Simulation summary

[PBEsol ΔSCF on r2SCAN+rVV10 geometries] hydroxylated α-cristobalite SiO2(101) (single silanols, 4.9 OH/nm²), O atom (in GeH3O3; bonded to O and Ge) of the adsorbed product of the step O-GeH3* + O3 → O-GeH2(OOOH)* (earlier: Ge2H6 binds at O-H and loses GeH3 as GeH4; GeH3 = germyl), adsorbed at a surface density of 0.61 × 10¹⁴ per cm² (remark: not checked against measurements; the product may have lower forms): O 1s binding energy shift relative to O bonded to O in gas-phase O3 = -3.06 eV
[LAK ΔSCF on r2SCAN geometries] amorphous oxide with a metal composition of In:Ga:Zn = 1:3:6, O atom (of a hydroxyl; neighbours Ga at 1.92 Å (which has 3 O), Zn at 2.09 Å (4 O), Zn at 2.11 Å (4 O); H at 0.984 Å; 0.98 Å from the defect) at an O vacancy holding two H (charge +2; as one H on metal and a hydroxyl; the missing O was bonded to 1 Ga and 3 Zn; nearest metals Ga at 1.6 Å, Zn at 2.1 Å, Zn at 2.1 Å, Zn at 2.6 Å and In at 3.4 Å) (remark: a learned potential made the glass; without the cell's charged background, about 0.2 eV higher per unit of positive charge): ΔE_B(O 1s) with respect to the pristine-film O average = 2.22 eV
[PBEsol ΔSCF on r2SCAN geometries] Cu2O (space group Pn-3m), Zn on Cu's site, charge -1, atom: O with 3 Cu at 1.83 to 1.88 Å and 1 Zn at 1.98 Å, 2.0 Å from the defect (remark: such values missed their lab check; less sure, as charge may have moved towards the hole): O 1s core-level shift (CLS) referenced to the ideal bulk crystal = -1.00 eV
[r2SCAN ΔSCF on r2SCAN+rVV10 geometries] bare β-Ga2O3(010), O atom (bonded to C; O-C 1.13 Å) of intact adsorbed Mo(CO)6, coverage 0.73 per nm² (remark: not checked against measurements; the surface is metastable, as it has a lower form; less sure, as electrons probably drifted into a level that the hole pulls down): core-level O 1s binding-energy shift relative to O bonded to C in gaseous hexacarbonylmolybdenum = 0.63 eV, final-state (screening) part of the O 1s shift (relative to O bonded to C in gaseous hexacarbonylmolybdenum) = -0.93 eV
[RPBE ΔSCF on r2SCAN+rVV10 geometries] bare Ta(110) surface, O atom (bonded to C; one of 2 alike) of intact adsorbed Mo(CO)6, adsorbed at a surface density of 0.81 × 10¹⁴ per cm² (remark: not checked against measurements; a charge-transfer final state, so the main line may lie higher): O 1s XPS chemical shift (work function of the adsorbate-free surface added) from O bound to C in gas-phase molybdenum hexacarbonyl = -2.65 eV
[HSE06 ΔSCF] 4H-SiC(11-20) with an overlayer of SiO2, O atom (bonded to 3 Si at 1.84 to 1.86 Å; 0.3 Å from the defect's centre; 2.5 Å into the 4H-SiC from the interface) at a C vacancy (charge +2; 2.2 Å into the 4H-SiC from the interface) in a stack (remark: atoms' shifts narrowly missed their lab check; one small model of the interface; atoms move off their sites): change in the same atom's O 1s binding energy on introducing the defect = 2.38 eV
[r2SCAN ΔSCF] amorphous oxide with a metal composition of In:Ga:Zn = 2:1:3, O atom (neighbours Ga at 1.85 Å (which has 4 O), In at 2.03 Å (4 O), In at 2.18 Å (5 O); 2.21 Å from the defect) at an O vacancy (charge +2; the missing O was bonded to 3 In and 1 Ga; nearest metals In at 2.2 Å, In at 2.3 Å, In at 2.5 Å, Ga at 2.6 Å and Ga at 3.1 Å) (remark: not checked against measurements; a learned potential made the glass; without the cell's charged background, about 0.2 eV higher per unit of positive charge): ΔE_B(O 1s) with respect to the pristine-film O average = 0.46 eV
[LAK ΔSCF on r2SCAN geometries] amorphous In-Ga oxide (In:Ga = 1:1), O atom (neighbours Ga at 1.97 Å (which has 5 O), In at 2.08 Å (5 O), In at 2.14 Å (5 O), In at 2.33 Å (7 O); 3.69 Å from the defect) at interstitial H (charge -1; as H on metal; nearest metals Ga at 1.8 Å, In at 1.9 Å, In at 3.0 Å, In at 3.6 Å and In at 3.7 Å) (remark: not checked against measurements; a learned potential made the glass; usually not the lowest form at this charge; includes a lasting rearrangement of the glass; without the cell's charged background, about 0.2 eV higher per unit of positive charge): ΔE_B(O 1s) with respect to the pristine-film O average = -0.71 eV
[HSE06 ΔSCF] SiO2/GaN (polar faces), O atom (bonded to 1 Si at 1.60 Å and 1 Ga at 1.80 Å with an angle of 118°; 5.2 Å from the defect's centre; 1.1 Å into the amorphous SiO2 from the interface at the Ga face (0001) of GaN) at an O vacancy with added H (charge -1; 0.9 Å into the amorphous SiO2 from the interface at the Ga face (0001) of GaN) in a stack (remark: atoms' shifts narrowly missed their lab check; one small model of the interface; atoms move off their sites): change in the same atom's O 1s binding energy on introducing the defect = -0.35 eV
[PBEsol ΔSCF on r2SCAN geometries] alpha-Al2O3 (space group R-3c, no. 167), Hf–Zr complex (Hf_Al–Zr_Al), charge 0, atom: O with 2 Al at 1.83 to 1.84 Å, 1 Hf at 2.15 Å and 1 Zr at 2.19 Å, 2.1 Å from the defect (remark: such values missed their lab check): O 1s core-level shift (CLS) referenced to the ideal bulk crystal = -0.35 eV
[r2SCAN ΔSCF] amorphous oxide with a metal composition of In:Ga:Zn = 3:2:1, O atom (of a hydroxyl; neighbours Zn at 2.20 Å (which has 4 O), In at 2.24 Å (6 O), In at 2.26 Å (5 O); H at 0.968 Å; 0.97 Å from the defect) at interstitial H (charge -1; as a hydroxyl; nearest metals In at 2.6 Å, Zn at 2.6 Å, In at 2.7 Å, Ga at 2.8 Å and Ga at 3.0 Å) (remark: a learned potential made the glass; it may ionize in a larger cell; metals trap two of the electrons, and in HSE06 such forms are almost never as stable as charge +1; without the cell's charged background, about 0.2 eV higher per unit of positive charge): ΔE_B(O 1s) with respect to the pristine-film O average = 1.44 eV
[r2SCAN ΔSCF] amorphous Ga-Zn mixed oxide with a molar Ga-to-Zn ratio of 2:1, O atom (of a hydroxyl; neighbours Ga at 1.94 Å (which has 4 O), Zn at 2.11 Å (4 O), Zn at 2.14 Å (4 O); H at 0.974 Å; 0.97 Å from the defect) at interstitial H (charge +1; as a hydroxyl; nearest metals Ga at 2.4 Å, Zn at 2.5 Å, Zn at 2.6 Å, Ga at 2.8 Å and Ga at 3.1 Å) (remark: a learned potential made the glass; without the cell's charged background, about 0.2 eV higher per unit of positive charge): ΔE_B(O 1s) with respect to the pristine-film O average = 2.39 eV
[PBEsol ΔSCF on r2SCAN geometries] HfO2 (amorphous) contacted on both sides by Ti3AlC(001), O atom (bonded to 1 Ti at 2.04 Å and 2 Hf at 2.04 to 2.08 Å; 2.4 Å from the defect's centre; 2.2 Å into the amorphous HfO2 from the electrode's outer plane) at interstitial H (0.9 Å outside the electrode's outer plane) in a stack (remark: atoms' shifts narrowly missed their lab check; one small model of the interface; the stack's own moments are left out; the shift's zero is unsure by a few tenths of an eV): O 1s XPS chemical shift from the mean binding energy 3–5.5 Å from the metal electrode in defect-free amorphous HfO2 = -0.34 eV, initial-state O 1s binding-energy shift with respect to the mean peak position 3–5.5 Å from the metal in amorphous HfO2 without the defect = -0.05 eV, final-state (screening) contribution to the O 1s binding-energy shift with respect to the mean peak position 3–5.5 Å from the metal in amorphous HfO2 without the defect = -0.29 eV
[r2SCAN ΔSCF on r2SCAN+rVV10 geometries] hydroxylated MgO(111), with 13.1 bridging OH per nm², O atom (in C5H5MgO3; bonded to C and O; one of 2 alike) of the adsorbed product of the step O-Mg(C5H5)* + O3 → O-Mg(C5H5O3)* (earlier: MgCp2 binds at O-H and loses Cp as CpH), coverage 1.09 per nm² (remark: not checked against measurements; the product may have lower forms; less sure, as electrons probably drifted into a level that the hole pulls down): O 1s binding energy shift relative to O bonded to O in gas-phase O3 = -5.60 eV, core-hole relaxation part of ΔE_B(O 1s) w.r.t. O bound to a neighbouring O in gas-phase O3 = -1.83 eV
[r2SCAN ΔSCF on HSE06 geometries] HfO2/SiO2 on a (001)-oriented silicon substrate, O atom (bonded to 3 Hf at 1.98 to 2.16 Å; 1.6 Å from the defect's centre; 0.9 Å into the amorphous HfO2 from the SiO2/HfO2 interface nearest the channel's upper face) at an O vacancy (charge 0; 1.6 Å into the amorphous HfO2 from the SiO2/HfO2 interface nearest the channel's upper face) in a stack (remark: atoms' shifts narrowly missed their lab check; one small model of the interface; atoms move off their sites; the defect has rebonded away from its first site; without the defect, a final state kept from drawing electrons into an empty level): change in the same atom's O 1s binding energy on introducing the defect = -0.69 eV
[r2SCAN ΔSCF on r2SCAN+rVV10 geometries] hydroxylated anatase TiO2(001) at a terminal OH coverage of 4.7 nm⁻², O atom (in ClMoO2; bonded to Mo, and to Ti of the surface) of the adsorbed product of the step O-H* + MoO2Cl2 → O-MoO2Cl* + HCl, adsorbed at a surface density of 0.78 × 10¹⁴ per cm² (remark: its lab check passed, but had no case like this; the real surface's full reconstruction is left out; the product may have lower forms): O 1s chemical shift referenced to the substrate's own O 1s line = 0.78 eV, ΔBE_initial(O 1s) vs. substrate peak = 0.56 eV
[r2SCAN ΔSCF] W(001)/orthorhombic Hf0.5Zr0.5O2/W(001) stack, O atom (bonded to 1 Hf at 2.06 Å, 2 Zr at 2.20 to 2.21 Å and 1 La at 2.59 Å; bonded to the added La; 3.7 Å into the orthorhombic Hf0.5Zr0.5O2 from the electrode's outer plane that the polarization points towards) at La on Hf's site (2.4 Å into the orthorhombic Hf0.5Zr0.5O2 from the electrode's outer plane that the polarization points towards) in a stack (remark: atoms' shifts narrowly missed their lab check; one small model of the interface; the shift's zero is unsure by a few tenths of an eV): O 1s core-level shift from the average 3–5.5 Å-from-metal line of undefected orthorhombic Hf0.5Zr0.5O2 = -0.12 eV
[r2SCAN ΔSCF on r2SCAN+rVV10 geometries] bare Rh(111) surface, O atom (in CO; bonded to C; one of 2 alike) of the adsorbed product of the step Co(C5H5)(CO)* → Co(C5H5)* + CO* (earlier: CoCp(CO)2 dissociates at its bond to CO), adsorbed at a surface density of 1.01 × 10¹⁴ per cm² (remark: not checked against measurements; may be in another magnetic state; the product may have lower forms): ΔE_B(O 1s) + Φ(adsorbate-free surface), relative to gaseous (C5H5)Co(CO)2, O bonded to C = -3.49 eV, initial-state part of the O 1s shift (relative to O bonded to C in gaseous CoCp(CO)2, after adding the adsorbate-free surface's work function) = -0.33 eV, final-state (screening) part of the O 1s shift (relative to O bonded to C in gaseous CoCp(CO)2, after adding the adsorbate-free surface's work function) = -3.16 eV
[HSE06 ΔSCF] monoclinic HfO2(001) on amorphous SiO2, O atom (bonded to 2 Si at 1.63 to 1.66 Å with an angle of 118°; 5.2 Å from the defect's centre; 1.2 Å into the amorphous SiO2 from the interface) at an O vacancy (charge 0; 2.5 Å into the monoclinic HfO2 from the interface) in a stack (remark: atoms' shifts narrowly missed their lab check; one small model of the interface): change in the same atom's O 1s binding energy on introducing the defect = -0.05 eV
[HSE06 ΔSCF on r2SCAN geometries] amorphous In-Zn mixed oxide with a molar In-to-Zn ratio of 5:1, O atom (neighbours Zn at 1.90 Å (which has 4 O), In at 2.05 Å (5 O), In at 2.21 Å (4 O), In at 2.38 Å (6 O); 2.36 Å from the defect) at an O vacancy (charge 0; the missing O was bonded to 3 In; nearest metals In at 1.8 Å, In at 1.9 Å, In at 2.4 Å, Zn at 3.0 Å and In at 3.8 Å) (remark: not checked against measurements; a learned potential made the glass): ΔE_B(O 1s) with respect to the pristine-film O average = 0.44 eV
[r2SCAN ΔSCF on HSE06 geometries] HfO2 on (001) silicon, O atom (bonded to 4 Hf at 2.09 to 2.26 Å; 2.5 Å from the defect's centre; 3.9 Å into the amorphous HfO2 from the interface) at an O vacancy (charge 0; 5.3 Å into the amorphous HfO2 from the interface) in a stack (remark: atoms' shifts narrowly missed their lab check; one small model of the interface): O 1s core-level shift with respect to the mean binding energy in the interior of a-HfO2 without the defect = -0.19 eV
[r2SCAN ΔSCF] amorphous Ga-Zn mixed oxide with a molar Ga-to-Zn ratio of 1:1, O atom (of a hydroxyl; neighbours Zn at 1.96 Å (which has 4 O), Zn at 2.01 Å (4 O), Zn at 2.09 Å (4 O); H at 0.974 Å; 0.97 Å from the defect) at an O vacancy holding two H (charge +2; as one H on metal and a hydroxyl; the missing O was bonded to 2 Ga and 1 Zn; nearest metals Ga at 1.8 Å, Zn at 2.2 Å, Ga at 2.9 Å, Zn at 3.1 Å and Ga at 3.2 Å) (remark: a learned potential made the glass; without the cell's charged background, about 0.2 eV higher per unit of positive charge): ΔE_B(O 1s) with respect to the pristine-film O average = 1.29 eV
[HSE06 ΔSCF on r2SCAN geometries] amorphous oxide with a metal composition of In:Ga:Zn = 1:3:2, O atom (of a hydroxyl; neighbours Ga at 2.00 Å (which has 5 O), In at 2.38 Å (6 O); H at 0.966 Å; 0.97 Å from the defect) at interstitial H (charge -1; as a hydroxyl; nearest metals Ga at 2.4 Å, Ga at 2.7 Å, Ga at 2.7 Å, In at 2.7 Å and In at 2.8 Å) (remark: a learned potential made the glass; metals trap two of the electrons, and in HSE06 such forms are almost never as stable as charge +1; without the cell's charged background, about 0.2 eV higher per unit of positive charge): ΔE_B(O 1s) with respect to the pristine-film O average = 0.41 eV
[HSE06 ΔSCF on r2SCAN geometries] amorphous In-Ga-Zn oxide (In:Ga:Zn = 2:3:1), O atom (neighbours Ga at 1.81 Å (which has 4 O), Ga at 1.97 Å (6 O), In at 2.16 Å (6 O)), defect-free, quenched sample 4 (remark: not checked against measurements; a learned potential made the glass): ΔE_B(O 1s) with respect to the pristine-film O average = -0.50 eV
[HSE06 ΔSCF on r2SCAN geometries] hexagonal La2O3, Sr–Zr complex (Sr_La–Zr_La), charge 0, atom: O with 1 Zr at 2.07 Å, 2 La at 2.38 Å and 1 Sr at 2.45 Å, 2.1 Å from the defect (remark: such values missed their lab check): O 1s binding energy shift with respect to the corresponding site in the pristine bulk = 0.32 eV, ΔE_B(O 1s) relative to the perfect-crystal O site average = 0.45 eV
[r2SCAN ΔSCF on HSE06 geometries] amorphous Al2O3 on (-201) β-Ga2O3, O atom (bonded to 2 Al at 1.83 to 1.85 Å and 1 Ga at 2.02 Å; 4.4 Å from the defect's centre; 1.0 Å into the amorphous Al2O3 from the interface) at an O vacancy (charge +2; 0.8 Å into the β-Ga2O3 from the interface) in a stack (remark: atoms' shifts narrowly missed their lab check; one small model of the interface; the glass has partly ordered; includes a wider rearrangement of the stack; includes this model's interface dipole): E_B shift of O 1s referenced to the mean line in β-Ga2O3 without the defect = 0.95 eV
[HSE06 ΔSCF on r2SCAN+rVV10 geometries] pristine monoclinic ZrO2(-111), O atom (in C3H7O; bonded to C, and to Zr of the surface) of reacted Ti(OiPr)4 (split into C9H21O3Ti (on O and Zr) and C3H7O (on Zr)), adsorbed at a surface density of 0.56 × 10¹⁴ per cm² (remark: not checked against measurements; other products may be lower): O 1s XPS chemical shift vs. O bonded to C and Ti in gaseous Ti(O-i-Pr)4 = -1.16 eV
[HSE06 ΔSCF on r2SCAN geometries] amorphous Ga-Zn mixed oxide with a molar Ga-to-Zn ratio of 1:5, O atom (neighbours Zn at 1.91 Å (which has 4 O), Zn at 1.92 Å (4 O), Zn at 1.92 Å (4 O), Zn at 2.41 Å (4 O); 2.79 Å from the defect) at interstitial H (charge -1; as H on metal; nearest metals Zn at 1.6 Å, Zn at 1.6 Å, Zn at 2.8 Å, Zn at 2.9 Å and Zn at 3.2 Å) (remark: not checked against measurements; a learned potential made the glass; usually not the lowest form at this charge; includes a lasting rearrangement of the glass; without the cell's charged background, about 0.2 eV higher per unit of positive charge): ΔE_B(O 1s) with respect to the pristine-film O average = -0.61 eV
[HSE06 ΔSCF on r2SCAN+rVV10 geometries] bare Si(100) p(2×2) surface with tilted dimers, O atom (bonded to H and C) of intact adsorbed phenol, adsorbed at a surface density of 0.85 × 10¹⁴ per cm² (remark: not checked against measurements): core-level O 1s binding-energy shift (relative to O bonded to H and C in gaseous phenol) = -1.03 eV
[r2SCAN ΔSCF on HSE06 geometries] SiO2 on (110) silicon, O atom (bonded to 2 Si at 1.63 to 1.67 Å with an angle of 134°; 2.9 Å from the defect's centre; 0.3 Å into the amorphous SiO2 from the interface) at a Si dangling bond (backed by two O and one Si) with added OH (charge 0; 1.6 Å into the amorphous SiO2 from the interface) in a stack (remark: atoms' shifts narrowly missed their lab check; one small model of the interface): O 1s core-level shift with respect to the mean binding energy in the interior of a-SiO2 without the defect = -0.89 eV
[HSE06 ΔSCF on r2SCAN geometries] cubic Y2O3 (space group Ia-3), Ge on Y's site next to a vacancy of O, charge -1, on the Y site with 6 O at 2.25 to 2.33 Å, atom: O with 1 Ge at 1.91 Å and 3 Y at 2.32 to 2.36 Å, 1.9 Å from the defect (remark: such values missed their lab check): O 1s core-level shift (CLS) referenced to the ideal bulk crystal = 0.18 eV
[HSE06 ΔSCF on r2SCAN+rVV10 geometries] surface-hydroxylated bixbyite-structured In2O3(111) bearing 3.4 bridge-bonded OH per nm², O atom (in C5HF6O2; bonded to C, and to In of the surface; accepting an H bond from O; one of 2 alike) of reacted hexafluoroacetylacetone (enol) (split into C5HF6O2 (on In) and H (on O)), adsorbed at a surface density of 0.56 × 10¹⁴ per cm² (remark: not checked against measurements; other products may be lower): ΔE_B(O 1s) vs. O bonded to C in gas-phase Hhfac = -2.50 eV